The reaction O-H* + ZrCl4 → O-ZrCl3* + HCl on amorphous HfO₂ film surface with an areal OH density of 6.7/nm² (surface cell area 1.19 nm², p = 10 Pa) was studied in transition-state theory on r²SCAN+rVV10 (remark: this method missed its lab check on sticking probabilities; one patch of a glass that a learned potential made; with estimated vibrations), where its log10 of the reaction probability per collision (250 °C) equals 0.0. Within transition-state theory with Eckart tunneling on ωB97M-V//ωB97X-D3(BJ), the protolysis reaction WF₆(g) + (CH₃)₃CNH₂(g) → W((CH₃)₃CNH)F₅(g) + HF(g) (remark: this method missed its lab check on rates) is found to have a log10 of the reaction probability per collision (100 °C, high-pressure limit) of -18.7, a log10 of the reaction probability per collision (200 °C, high-pressure limit) of -16.0, a log10 of the reaction probability per collision (300 °C, high-pressure limit) of -14.2 and a log10 of the reaction probability per collision (400 °C, high-pressure limit) of -13.0. gas-phase ligand exchange between MoO₂Cl₂ and AlH₃ to form MoH(O)₂Cl and AlH₂Cl was studied in transition-state theory with Eckart tunneling on ωB97M-V//ωB97X-D3(BJ) (remark: not checked against measurements; in ωB97M-V at 300 °C it's limited by collisions, so only an upper bound; overstated, as the saddle lies below the reactants), where its log10 of the reaction probability per collision (100 °C, high-pressure limit) equals 0.0, its log10 of the reaction probability per collision (200 °C, high-pressure limit) equals 0.0, its log10 of the reaction probability per collision (300 °C, high-pressure limit) equals -0.1 and its log10 of the reaction probability per collision (400 °C, high-pressure limit) equals -0.3. Within transition-state theory with Eckart tunneling on ωB97M-V//ωB97X-D3(BJ), the gas-phase abstraction reaction of NbI₅ with CH₃ to give NbI₄ and CH₃I (remark: not checked against measurements; overstated, as the saddle lies below the reactants) is found to have a log10 of the reaction probability per collision (100 °C, high-pressure limit) of -3.0, a log10 of the reaction probability per collision (200 °C, high-pressure limit) of -2.9, a log10 of the reaction probability per collision (300 °C, high-pressure limit) of -2.9 and a log10 of the reaction probability per collision (400 °C, high-pressure limit) of -2.9. Within transition-state theory with Eckart tunneling on ωB97M-V//ωB97X-D3(BJ), the gas-phase reaction Hf(CH3O)3Cp + Si(OH)(NH2)3 → Hf(OSi(NH2)3)(CH3O)2Cp + CH3OH (second reactant: a molecular model of a silanol on nitride; surface modeled: silicon nitride) (remark: not checked against measurements; overstated, as the saddle lies below the reactants) is found to have a log10 of the reaction probability per collision (100 °C, high-pressure limit) of -3.4, a log10 of the reaction probability per collision (200 °C, high-pressure limit) of -4.4, a log10 of the reaction probability per collision (300 °C, high-pressure limit) of -5.0 and a log10 of the reaction probability per collision (400 °C, high-pressure limit) of -5.4. the gas-phase reaction HfCp2Cl2 + cyclo[NHSiH2NHSiH2] → Hf(cyclo[NSiH2NHSiH2])Cp2Cl + HCl (second reactant: a molecular model of a silazane ring of two Si; surface modeled: silicon nitride) was studied in transition-state theory with Eckart tunneling on ωB97M-V//ωB97X-D3(BJ) (remark: not checked against measurements; a structure keeps a stray imaginary mode), where its log10 of the reaction probability per collision (100 °C, high-pressure limit) equals -10.9, its log10 of the reaction probability per collision (200 °C, high-pressure limit) equals -9.8, its log10 of the reaction probability per collision (300 °C, high-pressure limit) equals -9.1 and its log10 of the reaction probability per collision (400 °C, high-pressure limit) equals -8.7. Within transition-state theory with Eckart tunneling on ωB97M-V//ωB97X-D3(BJ), the gas-phase ligand exchange RhCl(PF3)2 + Si2H6 → RhH(PF3)2 + SiH3SiH2Cl (remark: not checked against measurements; overstated, as the saddle lies below the reactants; the pair may be trapped as a complex) is found to have a log10 of the reaction probability per collision (100 °C, high-pressure limit) of -0.2, a log10 of the reaction probability per collision (200 °C, high-pressure limit) of -0.2, a log10 of the reaction probability per collision (300 °C, high-pressure limit) of -0.7 and a log10 of the reaction probability per collision (400 °C, high-pressure limit) of -1.4. Within transition-state theory on HSE06-D3(BJ)//r²SCAN+rVV10, the reaction MoOCl4 → MoOCl3* + Cl* on dehydrated surface of amorphous SiO₂ bearing strained, exposed Si centers and 1.4 free OH groups per square nanometer (surface cell area 1.45 nm², p = 10 Pa) (remark: r2SCAN+rVV10 missed its lab check on sticking probabilities; a higher saddle may lie on the way; an upper limit; no saddle was found; one patch of a glass that a learned potential made; the slab has a lower form) is found to have a log10 of the reaction probability per collision (250 °C) of 0.0.